Simulation summary

Compound & Space group & Case & Theory & Remark & Result \\
\hline
gaseous YH2(NH2) & - & name: amidodihydridoyttrium & binary-encounter-Bethe (BEB) theory on Hartree-Fock orbitals with an ωB97M-V threshold & not checked against measurements; Hartree-Fock's electronic state may differ from DFT's & electron-impact ionization rate coefficient (Maxwellian electrons, kT = 2 eV) 5.1e-16 m³/s; electron-impact ionization rate coefficient (Maxwellian electrons, kT = 3 eV) 3.4e-15 m³/s; electron-impact ionization rate coefficient (Maxwellian electrons, kT = 5 eV) 1.8e-14 m³/s; electron-impact ionization rate coefficient (Maxwellian electrons, kT = 10 eV) 7.6e-14 m³/s \\
gaseous Al(allyl)Me2⁻ & - & doublet, anion of: (allyl)dimethylaluminium & ωB97X-D3(BJ) & the ion is at best metastable & shortest Al-C distance (center to ligand) 2.007 Å; longest Al-C distance (center to ligand) 2.307 Å; C-Al-C angle 111 degrees; smallest C-Al-allyl angle 116 degrees; largest C-Al-allyl angle 133 degrees \\
beta-silicon nitride & - & Cr on the Si site, net spin 2 μB at charge 0 and 3 μB at charge -1 & DD-r2SCAN & such values missed their lab check & vertical emission energy if radiative (electron capture at charge 0) 3.16 eV; vertical photoionization energy (electron release from charge -1) 5.05 eV; vertical emission energy if radiative (hole capture at charge -1) 1.90 eV; vertical photoionization energy (hole release from charge 0) 3.79 eV \\
(100)-oriented Si substrate (2×1, every dimer atom bonded to one H) relative to an amorphous SiO2 substrate (4.1 OH/nm²) & - & initial uptake of HfCl4 after the inhibitor (dimethylamino)trimethylsilane (100 Pa; a full layer wherever it stays), precursor at 10 Pa & transition-state theory on rev-vdW-DF2//r2SCAN+rVV10 (no better than guessing on published processes) & this method missed its lab check on sticking probabilities; first steps on ideal surfaces, not a film's selectivity; one patch of a glass that a learned potential made; the limits are for a further step that takes 1 s or no time; the slab has a lower form; this approach missed its lab check on selectivity; uptake on SiO2 may be too high & lower limit of log10 of the uptake rate on H-terminated Si over that on SiO2 (150 °C) -3.3; lower limit of log10 of the uptake rate on H-terminated Si over that on SiO2 (250 °C) -2.5; upper limit of log10 of the uptake rate on H-terminated Si over that on SiO2 (150 °C) 3.0; upper limit of log10 of the uptake rate on H-terminated Si over that on SiO2 (250 °C) 2.5 \\
a shorted capacitor of polar (Pca21) Hf0.5Zr0.5O2 (001) between Mo(110) electrodes & - & 8 cation planes thick, ordered alloy, bcc Mo strained to fit the film, abrupt single-domain model, polarization counted from cubic fluorite, with Nb in place of all the outermost cations and 1/2 O added for each outermost cation at its top interface, polarized away from the top interface & PBEsol with a finer k-mesh on r2SCAN+rVV10 geometries & the same calculation in HSE06 missed its lab check & electron barrier (interface that the polarization points away from) 1.80 eV; electron barrier (interface that the polarization points toward) 1.24 eV; hole barrier (interface that the polarization points away from) 2.24 eV; hole barrier (interface that the polarization points toward) 2.80 eV \\
reaction Mo(s) + MoI4(g) → 2 MoI2(s) & - & - & optB88-vdW//rev-vdW-DF2 & this method missed its lab check, putting depositions too far uphill & electronic reaction energy -2.86 eV; reaction free energy with each gas at 1 bar (200 °C) -1.66 eV; reaction free energy with each gas at 1 bar (300 °C) -1.43 eV; reaction free energy with each gas at 1 bar (400 °C) -1.20 eV \\
pristine (010) facet of Pnma NiSi (smallest lattice constant b) & - & Si atom (in C6H18N3Si; bonded to 3 N, and to Si of the surface) of reacted SiH(NMe2)3 (split into C6H18N3Si (on Si) and H (on Ni)), coverage 0.89 per nm² & r2SCAN+rVV10 & the thin slab distorts; the surface is metastable, as it has a lower form; other products may be lower & shortest bond length Si-N 1.72 Å; longest bond length Si-N 1.91 Å; bond length Si-Si (to the surface) 2.37 Å; height above the adsorbate-free surface's top heavy atom 2.1 Å \\
amorphous SiO2 with 4.1 OH per nm² & - & reaction O-H* + Ru(EtCp)2 → O-Ru(EtCp)* + EtCpH (Ru(EtCp)2 = bis(ethylcyclopentadienyl)ruthenium) at a full inhibitor layer of butyltrihydroxysilane (bound by Si(nBu)(OH)3 + H* → SiC4H11O2* + H2O; 2.8 per nm²), less one molecule per cell,, 1.45 nm² cell & optB88-vdW//r2SCAN+rVV10 & not checked against measurements; an unconfirmed saddle; one patch of a glass that a learned potential made; the slab has a lower form & transition-state energy (relative to the separated reactants) 0.64 eV; activation barrier (from the adsorbed state) 2.03 eV \\
gaseous TiCl3(OSiH3) & - & name: trichloro(siloxo)titanium & B2GP-PLYP-D3(BJ)//ωB97X-D3(BJ) & not checked against measurements & vertical ionization energy 11.26 eV; vertical electron affinity 1.54 eV; adiabatic electron affinity 2.25 eV; anion vertical detachment energy 2.85 eV \\
amorphous In-Zn oxide (In:Zn = 1:2) & - & O atom (bonded to 3 In and 2 Zn; 3.44 Å from the defect) at interstitial H (charge +1; as a hydroxyl; nearest metals Zn at 2.3 Å, Zn at 2.4 Å, In at 2.4 Å, Zn at 2.4 Å and In at 2.8 Å) & LAK on r2SCAN geometries & such values missed their lab check; a learned potential made the glass & quadrupole coupling C_Q of ¹⁷O 2.15 MHz \\
free-standing (011) slab of polar orthorhombic (Pca21) HfO2 with 8 cation layers & - & polar axis c, with 3 HF taken up on each face per 37 Å² cell & LDA on r2SCAN+rVV10 geometries & not checked against measurements & energy of the crystal that it was cut from relative to the bulk monoclinic (P21/c) phase 48.6 meV per cation \\
an isolated pair of neutral Ni and Os atoms & - & lowest electronic state found, classical scattering by the repulsive part of the potential, Os striking Ni at rest, by laboratory energy & scalar-relativistic r2SCAN & not checked against measurements & nuclear stopping cross section (at 424 eV) 620 eV Å²; nuclear stopping cross section (at 1272 eV) 1230 eV Å²; nuclear stopping cross section (at 4241 eV) 2410 eV Å²; nuclear stopping cross section (at 12723 eV) 4100 eV Å² \\
IGZO (InGaZnO4) & P2/m & Hf–vacancy defect pair (Hf(In)–Vac(In)), Ga and Zn ordered in rows, charge -1, spin 1/2, on the In site with 6 O at a mean 2.19 Å and the In site with 6 O at a mean 2.19 Å, about C1 symmetry, nucleus: In with 6 O at 2.09 to 2.27 Å, 2.23 Å from the atom with the most spin & DD-PBE0 on HSE06 geometries & the isotropic part lacks core polarization & isotropic ¹¹⁵In hyperfine coupling a -73.7 MHz; axial ¹¹⁵In hyperfine coupling b (A∥ = a + 2b) -2.11 MHz \\
three-step thermal ALD of Al3Ta with TaF5, AlI3 and H2 pulses, in that order, on Al-terminated Al3Ta(110) & - & doses: 10 Pa for 2 s then 100 Pa for 10 s then 100 Pa for 10 s, with 5 s purges & a mean-field microkinetic model on optB88-vdW//rev-vdW-DF2 (worse than guessing on published processes) & this model missed its lab check; no growth of Al3Ta, with solid AlF3 favoured; that may be false, as this functional puts deposition too far uphill; not yet steady & net Al growth per cycle (100 °C) -0.0079 atoms/nm²; net Ta growth per cycle (100 °C) 0.00 atoms/nm² \\
a-In2O3 & - & In atom (neighbours O at 2.08, 2.09, 2.14, 2.18 and 2.20 Å; nearest metal In at 3.16 Å; 2.32 Å from the defect) at an O vacancy (charge +2; the missing O was bonded to 4 In; nearest metals In at 2.3 Å, In at 2.5 Å, In at 2.5 Å, In at 2.6 Å and In at 3.1 Å) & HSE06 on r2SCAN geometries & such values missed their lab check, which had only other elements; a learned potential made the glass & quadrupole coupling C_Q of ¹¹⁵In -217 MHz; field-gradient asymmetry η 0.60 \\
amorphous oxide with a metal composition of In:Ga:Zn = 4:1:1 & - & In atom (bonded to 5 O at 2.04 to 2.31 Å), defect-free, quenched sample 2 & HSE06 on r2SCAN geometries & such values missed their lab check, which had only other elements; a learned potential made the glass & quadrupole coupling C_Q of ¹¹⁵In -182 MHz \\
wurtzite AlN with Y on 16.7% of the cation sites & - & stress-free, one quasi-random Al40Y8N48 cell & r2SCAN meta-GGA & - & static permittivity perpendicular to c (at fixed strain) 9.17; static permittivity along c (at fixed strain) 11.40 \\
reaction Ni(acac)2* → Ni(CH3C(O)CC(CH3)O)(acac)* + H* on Al/Ni-terminated NiAl(110) precovered with 12.2 Al per nm² & - & 1.64 nm² cell, acac: acetylacetonate & harmonic transition-state theory on rev-vdW-DF2 & this method missed its lab check on clean surfaces' barriers; an adsorbed state may be short-lived; may be too fast, as any rise to the separated fragments isn't counted & log10 of the forward rate constant in s⁻¹ (200 °C) 0.9; log10 of the forward rate constant in s⁻¹ (300 °C) 3.1; log10 of the forward rate constant in s⁻¹ (400 °C) 4.6 \\
aqueous conversion of [SbCl2(OH)(H2O)] (seesaw, singlet) to [SbCl2(OH)] (trigonal pyramidal, singlet) & - & balanced by liquid water & ωB97M-V/SMD//B3LYP-D4 with no outer waters & not checked against measurements & standard Gibbs energy change at 25 °C -3.2 kJ/mol \\
the gas-phase ion-pair formation e⁻ + In(AsH3) → In⁻ + AsH3⁺ + e⁻ & - & - & ωB97M-V//ωB97X-D3(BJ) & not checked against measurements; an atom's spin-orbit lowering may be too small & thermochemical threshold energy at 0 K 9.44 eV \\
free-standing (011) slab of polar orthorhombic (Pca21) ZrO2 with 6 cation layers & - & polar axis c, with 3 H2O taken up on each face and 1 × (H⁺ taken off on the positive face and H⁺ added on the negative face) per 38 Å² cell & r2SCAN+rVV10 & not checked against measurements & spacing between cation layers 1 and 2 (counted from the polarization's positive face) 1.668 Å; spacing between cation layers 2 and 3 (counted from the polarization's positive face) 1.851 Å; spacing between cation layers 3 and 4 (counted from the polarization's positive face) 1.774 Å; spacing between cation layers 4 and 5 (counted from the polarization's positive face) 1.813 Å; spacing between cation layers 5 and 6 (counted from the polarization's positive face) 1.716 Å \\
aqueous [B(OH)4]⁻ & - & tetrahedral, singlet & B3LYP-D4/C-PCM with no outer waters & - & highest harmonic wavenumber 3822 cm-1 \\
hexafluorobutadiene adsorbed on bare InP(110) & - & coverage 0.68 per nm², intact & rev-vdW-DF2//r2SCAN+rVV10 & the same calculation in r2SCAN+rVV10 missed its lab check & adsorption energy (negative if bound) -1.04 eV \\
Si(110) covered with hydrogen except at the reacting site & - & band of the rock of SiH3 bonded to Si (mixed with the rock of SiH2 bonded to two Si; 2 modes per cell) at the reacting site before the step Si2H5* → SiH* + SiH4(g) (at two bonded surface atoms (Si-Si2H5 and Si-H)), 1.3 nm² cell & r2SCAN+rVV10 & not checked against measurements; this method's intensities are noisy on Si and Ge, and weak ones by twofold or more & infrared intensity (per cell, field normal to the surface) 17 km/mol \\